First-principles data

O/Re(0001) system at an applied strain of +6.5%
functional: HSE06 (our DFT code)
O adsorption energy at 1/4 ML: -4.12 eV
change in work function at 1/4 ML: -0.08 eV

O adsorbed on monolayer Pt on Ir(111)
functional: r²SCAN (VASP, four layers)
O adsorption energy at 1/4 ML: -0.726 eV
O adsorption energy from 1/4 to 1/2 ML: -0.179 eV
O adsorption energy from 1/2 to 1 ML: 0.983 eV
change in work function at 1/4 ML: 0.36 eV
upright O vibration at 1/4 ML: 467 cm⁻¹